Calculated properties

Calculations on the band of the Hf-N stretch of N bonded to two C and Hf (mixed with the rock of CH3 bonded to N; symmetric N-C stretch of CH3 bonded to N; 2 modes per cell) at the reacting site after the step O-H* + Hf(NMe2)4 → O-Hf(NMe2)3* + HNMe2 on 2×1-reconstructed (100) face of germanium with each row consisting of identically oriented OH–Ge–Ge–H dimers (1.3 nm² surface cell) with PBEsol (remark: another conformer than in r2SCAN+rVV10; the product may have lower forms) yield a mean internuclear distance r of the bonds taking part in the stretch of 2.048 Å.

With rev-vdW-DF2, we obtain for the reaction Hf(CH3O)(MeCp)2(CH3)(g) + 1/2 Si2Cl6(g) → HfSi(s) + 2 cyclo[C(CH2)CHCHCHCH](g) + CO(g) + 1/2 H2(g) + CH4(g) + 3 HCl(g) (remark: this method missed its lab check, putting depositions too far uphill) an electronic energy of reaction of 7.69 eV, a Gibbs free energy of reaction at 200 °C and 1 bar partial pressure of each gas of 3.02 eV, a Gibbs free energy of reaction at 300 °C and 1 bar partial pressure of each gas of 2.19 eV and a Gibbs free energy of reaction at 400 °C and 1 bar partial pressure of each gas of 1.35 eV.

With r2SCAN ΔSCF, we obtain for the complex formed by a S monovacancy and Ta on the Mo site in 2H-MoS2 (2H polytype, at the measured lattice, charge -1, atom: Mo with 5 S at 2.38 to 2.40 Å, 2.4 Å from the defect) (remark: such values missed their lab check, which had only other elements) a ΔE_B(Mo 3d) relative to the perfect crystal of -0.69 eV, a Mo 3d BE shift due to initial-state effects, relative to the perfect lattice of -0.61 eV and a final-state relaxation contribution to the Mo 3d BE shift from the perfect-lattice value of -0.08 eV.

With r2SCAN, we obtain for a Ga atom (bonded to 5 O at 1.86 to 2.09 Å) in In-Ga-Zn oxide (amorphous, 2:3:1 metal atomic ratio) (quenched sample no. 8, free of defects) (remark: such values missed their lab check; a learned potential made the glass) a ⁷¹Ga NMR quadrupolar coupling parameter C_Q of -19.8 MHz and an asymmetry parameter η of the electric field gradient tensor of 0.54.

With PBEsol (partly with r2SCAN force constants) + T-matrix and Boltzmann transport, we obtain for interstitial H in sphalerite ZnTe (q = -1, no scattering by free electrons or holes) (remark: the same calculation in r2SCAN missed its lab check on dopants that give free carriers; the defect's scattering is probably a little low; rough, as an atom is too loosely held to be harmonic) a κ_lat(300 K) at a defect concentration of 1×10¹⁷ cm⁻³ of 21.1 W/m·K, a lattice component of the thermal conductivity at 300 K with 1 × 10¹⁸ defects per cm³ of 19.5 W/m·K, a lattice thermal conductivity (LTC) with 1 × 10^19 defects/cm^3 at T = 300 K of 15.1 W/m·K, a κ_ph (T = 300 K, N_def = 1 × 10²⁰ cm⁻³) of 7.54 W/m·K and a lattice thermal conductivity at 300 K for a defect concentration of 1 × 10²¹ cm⁻³ of 2.51 W/m·K.

With r2SCAN-D4//ωB97X-D3(BJ), we obtain for the gas-phase insertion Ti(CH3)2Cp2 + SiCl2 → Ti(SiCl2CH3)(CH3)Cp2 (remark: the same calculation in ωB97M-V missed its lab check on activation energies) a H(TS) − H(separated reactants) at 298 K on the singlet (S = 0) surface of -12.2 kJ mol⁻¹.

Calculations on the intermediate in the aqueous cleavage of the Si-O bond of Si(C(CH3)3)(OH)2-OSiH3 (a cluster model of a low-k film or a silane's monolayer) by water (3 further explicit waters, in pure water, associative path; at this point: adduct) with B3LYP-D4/C-PCM yield a Si–O(leaving group) distance of 1.770 Å.

With HSE06 on r2SCAN geometries, we obtain for SnO2 (P42/mnm) heavily doped with I to 1.7×10²¹ cm⁻³ (3.12% substitution of O) (neutral dopants in periodic images, cell of undoped host at r2SCAN, C_s, no SOC) (remark: not checked against measurements; the host is distorted throughout the cell; another form is close in energy, and other methods may prefer it) a calculated mean energy of the I p in-gap level relative to the valence band maximum of 0.64 eV, a calculated lower edge of the I p gap level relative to the VBM of 0.51 eV, a calculated top of the I p impurity level in the band gap, relative to the valence band maximum of 0.77 eV, an I p gap-state occupancy of 100 % and an I localization of the in-gap I-p level of 34 %.

Calculations on a C atom (in a molecule with no bond to the surface; bonded to H, 2 C and Hf; one of 5 alike) of intact adsorbed HfCp(NMe2)3 on β-Si3N4(0001) slab terminated by 6.0 NH2 and 6.0 NH per square nanometer of surface (adsorbed at a surface density of 0.67 × 10¹⁴ per cm²) with r2SCAN+rVV10 yield a C–H bond length of 1.08 Å, a C-C bond length (min) of 1.41 Å, a largest bonded C–C distance of 1.42 Å, a C–Hf bond length of 2.56 Å and a z − z(top heavy atom of the adsorbate-free surface) of 4.6 Å.

Calculations on an O atom (bonded to 2 In and 1 Ga at 1.80 to 2.18 Å) in amorphous ternary oxide containing indium and gallium in a mole ratio of 1 to 1 (quenched sample no. 6, free of defects) with r2SCAN (remark: such values missed their lab check; a learned potential made the glass) yield a ¹⁷O quadrupole coupling C_Q (eQV_zz/h) of 5.40 MHz and an asymmetry parameter η of the electric field gradient tensor of 0.43.

Calculations on the band of the Si-O stretch of OH bonded to Si (3 modes per cell) at the reacting site before the step O-H* + SiMe3(NMe2) → O-SiMe3* + HNMe2 on α-quartz SiO2(0001), geminal silanol density 9.7 nm⁻² (1.4 nm² surface cell) with PBEsol (remark: not checked against measurements; less sure, as it couples to atoms that were held; rough, from few k-points) yield an in-plane IR intensity per cell (x + y) of 980 km/mol.

Calculations on the complex formed by interstitial H and a P monovacancy in zinc-blende GaP in F-43m (charge +2, C3v symmetry, local vibrational mode: the 2nd highest of 2, a bend or wag of H across its bond to Ga, 2-fold degenerate) with HSE06 at r2SCAN's lattice yield a harmonic frequency calculated in the 64-atom host supercell with one k-point of 561 cm^-1.